amorphous 84SiO2-10.5Ta2O5-5.5TiO2 (mol%) by r²SCAN (remark: a learned potential made the glass) -> formation energy per atom -2.929 eV/atom
amorphous Ge33As14Si8Se45 by r²SCAN+D3 (remark: a learned potential made the glass) -> formation energy per atom -0.124 eV/atom
amorphous Si0.38Al0.33La0.29O1.495N0.13 by r²SCAN (remark: a learned potential made the glass) -> formation energy per atom -3.082 eV/atom
amorphous silicon aluminum titanium oxynitride (Al/(Si+Al+Ti) = 0.14, Ti/(Si+Al+Ti) = 0.06, N/(N+O) = 0.3) by r²SCAN (remark: a learned potential made the glass) -> formation energy per atom -2.304 eV/atom
amorphous As16Si8Te76 by r²SCAN+D3 (remark: a learned potential made the glass) -> formation energy per atom 0.087 eV/atom
amorphous silicon yttrium oxynitride (Y/(Si+Y) = 0.38, N/(N+O) = 0.07) by r²SCAN (remark: a learned potential made the glass) -> formation energy per atom -3.111 eV/atom
amorphous 62.4Al2O3-13.8La2O3-16.5SiO2-7.3Y2O3 (mol%) by r²SCAN (remark: a learned potential made the glass) -> formation energy per atom -3.267 eV/atom
amorphous 49.3Al2O3-50.7SiO2 (mol%) by r²SCAN (remark: a learned potential made the glass) -> formation energy per atom -3.041 eV/atom
amorphous Ge39Se61 by r²SCAN+D3 (remark: a learned potential made the glass) -> formation energy per atom -0.180 eV/atom
amorphous 37.9Al2O3-62.1SiO2 (mol%) by r²SCAN (remark: a learned potential made the glass) -> formation energy per atom -2.996 eV/atom
amorphous Si42Y35Al23 oxide by r²SCAN (remark: a learned potential made the glass) -> formation energy per atom -3.280 eV/atom
amorphous As43Se57 by r²SCAN+D3 (remark: a learned potential made the glass) -> formation energy per atom -0.023 eV/atom
amorphous 50Al2O3-46.2SiO2-3.8Ta2O5 (mol%) by r²SCAN (remark: a learned potential made the glass) -> formation energy per atom -3.028 eV/atom
amorphous Ge29Si20Se51 by r²SCAN+D3 (remark: a learned potential made the glass) -> formation energy per atom -0.182 eV/atom
amorphous Sb17Si11Te50.4S21.6 by r²SCAN+D3 (remark: a learned potential made the glass) -> formation energy per atom -0.141 eV/atom
amorphous Si0.39Y0.34Al0.27O0.865N0.553 by r²SCAN (remark: a learned potential made the glass) -> formation energy per atom -2.513 eV/atom
amorphous Si18Se82 by r²SCAN+D3 (remark: a learned potential made the glass) -> formation energy per atom -0.177 eV/atom
amorphous Si0.73Y0.27O1.093N0.514 by r²SCAN (remark: a learned potential made the glass) -> formation energy per atom -2.487 eV/atom
amorphous Ge29Sb24Te47 by r²SCAN+D3 (remark: a learned potential made the glass) -> formation energy per atom 0.047 eV/atom
amorphous Ge32Sb11Te30.2Se26.8 by r²SCAN+D3 (remark: a learned potential made the glass) -> formation energy per atom -0.055 eV/atom
amorphous Si0.87Al0.13O1.113N0.548 by r²SCAN (remark: a learned potential made the glass) -> formation energy per atom -2.219 eV/atom
amorphous Ge30Se70 by r²SCAN+D3 (remark: a learned potential made the glass) -> formation energy per atom -0.172 eV/atom
amorphous Si50Mg40Ti10 oxynitride with 22% N by r²SCAN (remark: a learned potential made the glass) -> formation energy per atom -2.508 eV/atom
amorphous Y36Si34Al30 oxide by r²SCAN (remark: a learned potential made the glass) -> formation energy per atom -3.311 eV/atom